{"formula": "metallic rhodium", "sg": "Fm-3m", "xc": "PBEsol", "electronic DOS in a window of about ±0.4 eV centered on the Fermi energy [states/eV per atom]": 1.342}